Computed values

With GGA-PBEsol, we obtain for a slab model of the (001) surface of AlAs (ca. 8 Å thick, outermost aluminum exchanged for boron) an electronic DOS in a window of about ±0.2 eV centered on the Fermi energy of 0.546 states/eV per atom.